Crystal; Space group; System; Functional; Remark; Result
amorphous InGaZnO_x (In/Ga/Zn molar ratio 5/1/6); -; "O atom (bonded to 2 In, 1 Ga and 1 Zn; 3.40 Å from the defect) at interstitial H (charge +1; as a hydroxyl; nearest metals Zn at 2.4 Å, Zn at 2.5 Å, In at 2.5 Å, Zn at 2.5 Å and Ga at 2.6 Å)"; r2SCAN; "such values missed their lab check; a learned potential made the glass"; "electric quadrupole coupling constant C_Q of the O-17 nucleus 2.71 MHz; quadrupole asymmetry parameter η 0.37"
hydroxylated (-111) face of monoclinic-phase HfO2 bearing 2.3 terminal and 2.3 bridging OH groups per square nanometer; -; Hf atom (bonded to 4 Cl, and to 2 O of the surface) of intact adsorbed HfCl4, coverage 0.76 per nm²; r²SCAN ΔSCF on r²SCAN+rVV10 geometries; "its lab check passed, but had no case like this; partly dissociated, with a bond stretched by over 18%; at best metastable, as a reacted form is lower; a bond of the surface opens; less sure for a transition metal in a compound"; "hafnium 4f7/2 core-electron binding energy shift (ΔCEBE) from the same level in the substrate 0.68 eV; Hf 4f7/2 BE shift from the substrate line (initial-state part only) 0.54 eV; Hf 4f7/2 core-level shift from the substrate line (final-state part only) 0.14 eV"
hydroxylated (101) face of α-cristobalite SiO2 with 4.9 OH nm⁻² present as single silanols; -; "band of the Si-O stretch of OH bonded to Si (mixed with the bend of OH bonded to Si; motion of the slab's own bonds; one mode per cell) at the reacting site before the step Hf-O-H* + SiH3(NiPr2) → Hf-O-SiH3* + HNiPr2 (earlier: HfCl4 binds at O-H and loses Cl as HCl, then H2O replaces the grafted group's Cl with OH, releasing HCl (three times)), 1.6 nm² cell"; PBEsol; such values missed their lab check in r2SCAN+rVV10; harmonic normal-mode frequency 940 cm⁻¹
gaseous Ti(OMe)⁺; -; triplet, cation of: methoxotitanium; r²SCAN-D4//ωB97X-D3(BJ); the singlet is spin-contaminated, so the true gap is probably about twice this; singlet energy relative to the triplet (without ZPE) 0.46 eV
aqueous cleavage of the Si-C bond of Si(OH)3-C≡CH (a cluster model of a low-k film, as made or after a plasma) by HF2⁻; -; 3 further explicit waters, etchant at 1 mol/L, associative path; LC-ωPBE-D3(BJ)/SMD//B3LYP-D4; "this method missed its lab check; the change with temperature is unreliable; B3LYP-D4 and ωB97M-V disagree, so the saddle may be misplaced"; log10 of the per-bond transition state theory rate in s⁻¹ at 80 °C in 1 M etchant 0.9
an isolated pair of neutral Co and In atoms; -; lowest electronic state found, head-on collision, by centre-of-mass energy; scalar-relativistic CCSD(T); not checked against measurements; "distance of closest approach at 100 eV 1.098 Å; distance of closest approach at 300 eV 0.848 Å"
bare TiN(100); -; "O atom (bonded to C; one of 2 alike) of intact adsorbed CoCp(CO)2, coverage 0.86 per nm²"; PBEsol ΔSCF on r²SCAN+rVV10 geometries; "not checked against measurements; partly dissociated, with a bond stretched by over 18%"; core-level O 1s binding-energy shift (relative to O bonded to C in gaseous CoCp(CO)2, after adding the adsorbate-free surface's work function) -3.91 eV
SbOBr⁻ + Br dissociation channel of electron attachment to an isolated SbOBr2 molecule; -; -; ωB97M-V//ωB97X-D3(BJ); not checked against measurements; thermodynamic energy threshold E_thr at 0 K -0.85 eV
H-terminated Ge(110) (apart from the reaction site); -; band of the antisymmetric Si-Cl stretch of Cl bonded to Si (one mode per cell) at the reacting site after the step SiH2Cl2(g) → SiHCl2* + H* (at two bonded surface atoms (bare Ge and bare Ge)), 1.4 nm² cell; r²SCAN+rVV10; the product may have lower forms; "average bond length for the stretching mode 2.056 Å; bond-parallel Cartesian force constant k_∥ between the two bonded atoms 14.4 eV/Å²"
gas-phase dissociative electron attachment e⁻ + α-terpinene → C10H15⁻ (SMILES C[C](C)C1=CC=C(C)CC1) + H; -; parent molecule: 1-isopropyl-4-methyl-1,3-cyclohexadiene; B2GP-PLYP-D3(BJ)//ωB97X-D3(BJ); not checked against measurements; thermodynamic energy threshold E_thr at 0 K 2.66 eV
Zn0.67Mg0.33O:S (wurtzite, 2.08% of anion sites substituted); -; stress-free, one quasi-random Zn32Mg16O47S cell; LDA; the same calculation in r2SCAN+rVV10 missed its lab check; "high-frequency dielectric constant perpendicular to the c axis 4.06; ion-clamped dielectric constant parallel to c 4.15"
bare Mo(110) slab; -; C atom (bonded to H and 2 N, and to 2 Mo of the surface) of intact adsorbed 1,2,4-triazole, coverage 0.89 per nm²; r²SCAN ΔSCF on r²SCAN+rVV10 geometries; its lab check passed, but had no case like this; carbon 1s electron binding energy below the Fermi level after calibration against a single experimental peak 285.81 eV
InGaZnO4 (amorphous, low density, 5.24 g/cm³); -; "O atom (bonded to 2 In and 1 Ga; 3.57 Å from the defect) at interstitial H (charge +1; as a hydroxyl; nearest metals In at 2.6 Å, In at 2.7 Å, Ga at 3.0 Å, Ga at 3.1 Å and Zn at 3.1 Å)"; HSE06 on r²SCAN geometries; "such values missed their lab check; a learned potential made the glass"; electric quadrupole coupling constant C_Q of the O-17 nucleus 5.53 MHz
two-atom system of uncharged Mg and Hf in free space; -; lowest electronic state found, relative to the separate atoms; scalar-relativistic Hartree-Fock; "not checked against measurements; lacks spin-orbit coupling, which matters here"; "interaction energy ΔE_int at 2.6 Å 0.721 eV; interaction energy ΔE_int at 2.8 Å 0.438 eV"
4H-SiC; P63mc; V on Si's site, 4H polytype, quasi-cubic (k) Si site, charge +1; HSE06; from a small supercell, whose images affect the defect strongly; "on-site spring constant k_min of vanadium in the most compliant direction 25.0 eV/Å²; on-site IFC of V (intermediate axis) 29.2 eV/Å²; maximum principal value of the onsite force-constant tensor Φ_ii of the vanadium atom 29.2 eV/Å²"
reaction Ir(MeCp)(cod)* + O* → Ir(cyclo[CCH2CH2CHCHCH2CH2CH])(MeCp)* + OH* on Ir(111); -; cod: 1,5-cyclooctadiene; harmonic transition-state theory on r²SCAN+rVV10//rev-vdW-DF2; "the same calculation in rev-vdW-DF2 missed its lab check on barriers; a lower path, on which other bonds change too, may exist"; "log10 of the forward rate constant in site⁻¹ s⁻¹ at 200 °C and unit coverages 2.1; log10 of the forward rate constant in site⁻¹ s⁻¹ at 300 °C and unit coverages 4.1; log10 of the forward rate constant in site⁻¹ s⁻¹ at 400 °C and unit coverages 5.5; lg(k_rev/s⁻¹) at 300 °C, site-normalised, unit coverages -17.9"
polar orthorhombic (Pca21) ZrO2 with Si on 6.25% of the cation sites; -; (001) film at -2% biaxial strain, one quasi-random Zr30Si2O64 cell, uniform polarization reversal through the tetragonal structure; r²SCAN+rVV10; not checked against measurements; "reaction energy of polarization switching, E_final − E_initial, without dopant rearrangement 6.8 meV per formula unit; spontaneous polarization P_s (half the switched charge along c) 50.5 μC cm⁻²"
antipolar orthorhombic (Pbca) HfO2 with Mg on 3.12% of the cation sites and compensating vacancies on 1.56% of the O sites; -; clamped to the polar phase's (111) plane at -1% biaxial strain, in its own lowest orientation, one quasi-random Hf31MgO63 cell; r2SCAN; not checked against measurements; "pseudocubic lattice parameter, shortest axis 4.996 Å; pseudocubic lattice parameter b_pc, with a_pc ≤ b_pc ≤ c_pc 5.054 Å; longest pseudocubic lattice parameter 5.215 Å"
bixbyite In2O3; Ia-3; pair made of an interstitial F atom and F at the O position, charge 0; r2SCAN; such values missed their lab check, which had only other elements; "initial-state In 3d core-level binding energy shift relative to the pristine crystal for an atom 1.8 Å from the defect center 0.04 eV; initial-state In 3d core-level binding energy shift relative to the pristine crystal for an atom 2.3 Å from the defect center 0.04 eV; initial-state In 3d core-level binding energy shift relative to the pristine crystal for an atom 2.7 Å from the defect center 0.24 eV; initial-state In 3d core-level binding energy shift relative to the pristine crystal for an atom 3.0 Å from the defect center 0.16 eV; initial-state In 3d core-level binding energy shift relative to the pristine crystal for an atom 3.5 Å from the defect center -0.04 eV; initial-state In 3d core-level binding energy shift relative to the pristine crystal for an atom 5.3 Å from the defect center -0.20 eV"
amorphous phase of Si2N2O; -; reaction Si-O + HCl → Si-Cl + H-O of one molecule with one Si-O bond, at one 1.64 Å bond picked as typical, with the attacked Si bonded to 1 O and 3 N, and the leaving O to 2 Si at an angle of 126° to the bond; r²SCAN+rVV10; "not checked against measurements; a learned potential made the glass"; pre-reactive complex energy relative to the separated reactants (free molecule and empty glass) -0.06 eV
gaseous TiH⁺; -; triplet, cation of: titanium monohydride; r²SCAN-D4//ωB97X-D3(BJ); the singlet is spin-contaminated, so the true gap is probably about twice this; singlet energy relative to the triplet (without ZPE) 0.63 eV
the reactant complex of the gas-phase oxidative addition Rh(EtCp) + NH3 → RhH(EtCp)(NH2); -; triplet; r²SCAN-D4//ωB97X-D3(BJ); not checked against measurements; relative enthalpy ΔH at 298 K (isolated reactants taken as zero) -119.4 kJ/mol
wurtzite AlN alloyed with Mg at 2.08% of the metal sites and O at 2.08% of the non-metal sites; -; stress-free, one quasi-random Al47MgN47O cell, uniform polarization reversal through the layered hexagonal structure; PBEsol; -; spontaneous polarization P_s (half the switched charge along c) 132.1 μC cm⁻²
thermal ALD of Al3Ti on Al-terminated Al3Ti(110) from Ti(CH3CH(CH3)O)4, then AlI3, then H2; -; doses: 10 Pa for 2 s then 100 Pa for 10 s then 100 Pa for 10 s, with 5 s purges; a mean-field microkinetic model on rev-vdW-DF2 (worse than guessing on published processes); "this model missed its lab check; the model has no sink for the precursor's carbon, so any that stays limits growth; saturation is unsure, as dense layers rebuild the surface; etching, with solid Al2O3 favoured; that may be false, as this functional puts deposition too far uphill"; "net Al GPC at 300 °C -1.4 atoms/nm²; net Ti GPC at 300 °C -0.48 atoms/nm²"